Simulation summary

According to ωB97M-V//ωB97X-D3(BJ), the gas-phase dissociative ionization e⁻ + ZnMe(GeH3) → Zn(GeH3)⁺ + CH3 + 2 e⁻ (remark: not checked against measurements) has a thermochemical threshold energy at 0 K of 9.83 eV.